Calculated properties

Q: What does rev-vdW-DF2 give for the band of the wag of CH2 bonded to C and O (mixed with the umbrella of CH3 bonded to C; 3 modes per cell) at the reacting site after the step O-H* + Hf(OEt)4 → O-Hf(OEt)3* + EtOH on α-cristobalite SiO2(101) with 4.9 single silanols per nm² (1.6 nm² cell) (remark: not checked against measurements; the product may have lower forms)?
A: The infrared intensity per cell for polarization perpendicular to the surface is 6.0 km/mol.

Q: What does HSE give for Sn on C's site next to a vacancy of C in C [Fd-3m] (net spin 1 μB at charge -1 and 0 μB at charge -2) (remark: such values missed their lab check)?
A: The reorganization energy in charge state -1, from the optimized geometry of charge state -2 is 0.04 eV, the Huang–Rhys factor in charge state -1, starting from the geometry of charge state -2 is 0.40, the 1D effective phonon energy ħΩ, charge -1, -1/-2 CCD is 98 meV, the reorganization energy in charge state -2, from the optimized geometry of charge state -1 is 0.04 eV, the Huang–Rhys factor in charge state -2, starting from the geometry of charge state -1 is 0.40 and the 1D effective phonon energy ħΩ, charge -2, -1/-2 CCD is 99 meV.

Task: estimate the LAK on r2SCAN geometries result for an O atom (bonded to 1 In and 2 Ga; 2.73 Å from the defect) at an O vacancy (charge +2; the missing O was bonded to 2 In, 1 Ga and 1 Zn; nearest metals Zn at 2.0 Å, Ga at 2.5 Å, In at 2.6 Å, In at 2.7 Å and Ga at 2.8 Å) in amorphous In-Ga-Zn-O (In:Ga:Zn = 2:1:2) (remark: such values missed their lab check; a learned potential made the glass).
Answer: nuclear quadrupole coupling constant C_Q of ¹⁷O 5.02 MHz

Task: estimate the result of a mean-field microkinetic model on optB88-vdW//rev-vdW-DF2 (worse than guessing on published processes) for thermal ALD of CuAl on Al/Cu-terminated η2-CuAl(001) (axes b < c < a) from Cu(hfac)(cod), then Al(CH3)2Cl, then H2 (doses: 10 Pa for 2 s then 100 Pa for 10 s then 100 Pa for 10 s, with 5 s purges, cod: 1,5-cyclooctadiene, hfac: hexafluoroacetylacetonate) (remark: this model missed its lab check; the precursor already loosens a ligand as it lands; the model has no sink for the precursor's carbon, so any that stays limits growth; saturation is unsure, as dense layers rebuild the surface; no growth of CuAl, with solid Al2O3 favoured; that may be false, as this functional puts deposition too far uphill).
Answer: net Al atom uptake per ALD cycle at 100 °C 0.00 atoms/nm², net Cu atom uptake per ALD cycle at 100 °C 0.00 atoms/nm², net Al atom uptake per ALD cycle at 200 °C 0.00 atoms/nm², net Cu atom uptake per ALD cycle at 200 °C 0.00 atoms/nm², net Al atom uptake per ALD cycle at 300 °C 0.00 atoms/nm² and net Cu atom uptake per ALD cycle at 300 °C 0.00 atoms/nm²

Q: What does r²SCAN give for interstitially incorporated Bi in amorphous Pd80Si20 (relaxed from the largest voids, mean over sites) (remark: a learned potential made the glass)?
A: The net atomic charge of Bi at its resting site from Bader analysis is 0.67 e, the atomic volume of Bi at its relaxed site from Bader analysis is 19.3 Å^3, the Bi magnetic moment at the energy minimum is 0 μ_B and the nearest-neighbor distance of Bi in the relaxed structure is 2.65 Å.

Task: estimate the HISS result for the (Ge)(O)(Si)Si dangling-bond center, with the DB on the central Si, near the SiO2/Si0.5Ge0.5(001) interface (Si0.5Ge0.5 coherently strained to Si) (0.7 Å into the Si0.5Ge0.5 from interface 2, total charge 0, reaction: Si-H + H′2 → Si-H′ + HH′) (remark: one path at one site in one model; the reactants have a lower arrangement; the same calculation in HSE06 missed its lab check).
Answer: barrier for the forward reaction 1.77 eV

Q: What does r²SCAN give for Ru impurity in the (111) Σ7 twist grain boundary of FCC Cu (most stable site, one solute atom per 1.16 nm²)?
A: The distance from the Ru solute to the nearest Cu atom is 2.55 Å, the Bader charge of the Ru solute is -0.24 e, the Hirshfeld magnetic moment of the Ru solute is 0.00 μ_B and the Voronoi volume VV of solute Ru is 11.9 Å^3.

Q: What does r²SCAN give for tetragonal HfO2:Sc,V (P42/nmc, 3.12% Sc and 3.12% V relative to all cations) (stress-free, one quasi-random Hf30ScVO64 cell) (remark: not checked against measurements; the tetragonal cell has distorted in this method)?
A: The pseudocubic lattice parameter, shortest axis is 5.060 Å, the intermediate-length cell edge in the pseudocubic setting is 5.083 Å and the largest pseudocubic lattice parameter is 5.215 Å.

Task: estimate the HSE06 on r2SCAN geometries result for the 42 In atoms in amorphous In-Ga-Zn-O (In:Ga:Zn = 3:1:1) (defect-free, quenched sample 8) (remark: such values missed their lab check, which had only other elements; a learned potential made the glass).
Answer: mean absolute C_Q(¹¹⁵In) (all sites) 203 MHz, site-averaged magnitude of the ¹¹⁵In NMR quadrupolar coupling C_Q (21 sites with 5 O in the first coordination shell) 212 MHz and site-averaged magnitude of the ¹¹⁵In NMR quadrupolar coupling C_Q (19 sites with 6 O in the first coordination shell) 200 MHz

Q: What does r²SCAN give for interstitially incorporated Rh in amorphous CaMgSi2O6 (charge 0, mean over cells) (remark: a learned potential made the glass)?
A: The QTAIM charge of Rh at the start of migration is -0.04 e, the N↑ − N↓ in the initial state of migration is 1 μ_B, the closest-atom distance from Rh at the starting site for migration is 2.05 Å and the strain energy of the amorphous host at the initial state of the hop is 2.54 eV.

Task: estimate the DD-r2SCAN result for Ti on Hf's site next to interstitial Li in monoclinic HfO2 [P21/c] (net spin 1 μB at charge 0 and 2 μB at charge -1) (remark: the host also self-traps holes; such values missed their lab check).
Answer: vertical luminescence energy for valence-band hole capture, initial defect charge -1 4.28 eV and vertical photoionization energy for hole emission from charge state 0 6.21 eV

Q: What does LC-ωPBE-D3(BJ)/SMD//B3LYP-D4 give for Ge–Si bond cleavage in Ge(SiH3)(OH)2-SiH3 (a cluster model of SiGe) by OH⁻ in aqueous solution (no further explicit waters, etchant at 1 mol/L, associative path) (remark: this method missed its lab check; with so few waters the barrier may be far off; ωB97M-V's barriers for Ge and SiGe are far above those from measured etch rates)?
A: The free energy of activation ΔG_act (25 °C, max. rise from reactants or any prior minimum) is 58.7 kJ mol⁻¹ and the base-10 logarithm of the per-bond Eyring rate in s⁻¹ at 25 °C and an etchant concentration of 1 mol L⁻¹ is 2.5.